First-principles data

With HSE06 + SOC, we obtain for AlGaN (43.75% Al)/AlN grown on Al0.4375Ga0.5625N(0001) a CBO (AlN relative to Al0.4375Ga0.5625N) of 0.866 eV, a computed band gap Eg of Al0.4375Ga0.5625N of 4.18 eV and a computed band gap Eg of AlN of 5.32 eV.
Calculations on the bcc Na(100)/orthorhombic MoO3(100) contact with r2SCAN+rVV10 with HSE06 band edges (remark: this method failed a lab check: a barrier's change between two metals on one substrate) yield an n-SBH of 0.218 eV and a p-SBH of 2.98 eV.
With r2SCAN+rVV10, we obtain for cubic PtSn2(111) on top of hexagonal Ti(0001) an interfacial work of separation of 2.76 J/m2, a shortest distance across the interface of 2.59 Å and a contact potential Vc of -0.375 eV.
Calculations on bcc Cr(100) on top of tetragonal MoSi2(001) with r2SCAN+rVV10 yield an interfacial work of separation of 3.87 J/m2, a shortest distance across the interface of 2.30 Å and a contact potential Vc of -0.767 eV.
With an estimate of the branch point (r2SCAN+rVV10), we obtain for AlGeTe3 (P-31m) an E_CNL − EV of 0.57 eV.
Calculations on Fm-3m Ag(100) on P42/mnm ZnF2(110) with r2SCAN+rVV10 yield a shortest distance across the interface of 2.52 Å and an interfacial dipole of -0.774 eV.
Calculations on Ba8Zr3Sb4O24 (I4/mmm) with an optimally tuned hybrid with spin-orbit coupling yield a computed band gap Eg of 5.80 eV.
Calculations on amorphous Al0.9Lu0.1O1.5 on GaN with r2SCAN (remark: a learned potential made the glass) yield a density of the dielectric of 3.74 g/cm^3 and a gate dielectric optical permittivity ε_opt of 2.77.
Calculations on P42/mnm Ti2N(210) on I4/mcm SrS2(112) with r2SCAN+rVV10 yield a shortest distance across the interface of 2.34 Å and an interfacial dipole of 1.11 eV.
Calculations on R-3m Ti5Al2C3(0001) on I41/amd TiO2(112) with r2SCAN+rVV10 with HSE06 band edges (remark: this method failed a lab check: a barrier's change between two metals on one substrate) yield an n-SBH of 0.168 eV and a p-SBH of 3.42 eV.
Calculations on trigonal Ag2F(01-11) on top of tetragonal CuGaTe2(110) with r2SCAN+rVV10 yield a shortest distance across the interface of 1.92 Å and an interfacial dipole of 0.335 eV.
Calculations on orthorhombic Zn2SnO4(100) [spinel (110)] on cubic BeSe(110) with r2SCAN+rVV10 with HSE06 band edges yield a VBO (Zn2SnO4 relative to BeSe) of -1.58 eV and a CBO (Zn2SnO4 relative to BeSe) of -2.10 eV.
With r2SCAN+rVV10, we obtain for hexagonal NbN(10-10) on top of cubic Lu2O3(110) a shortest distance across the interface of 1.87 Å and an interfacial dipole of 3.04 eV.
Calculations on the hexagonal Hf2S(0001)/cubic Mg2Ge(111) contact with r2SCAN+rVV10 with HSE06 band edges (remark: this method failed a lab check: a barrier's change between two metals on one substrate) yield an n-SBH of -0.0969 eV and a p-SBH of 0.518 eV.
Calculations on cubic RbF(100) on cubic Ge(100) with r2SCAN+rVV10 with HSE06 band edges yield a VBO (RbF relative to Ge) of -5.82 eV and a CBO (RbF relative to Ge) of 1.25 eV.
With r2SCAN+rVV10, we obtain for P4/nmm LaCuOS(102) on F-43m GaAs(110) an interfacial work of separation of 0.916 J/m2, a shortest distance across the interface of 1.93 Å and an interfacial dipole of -0.993 eV.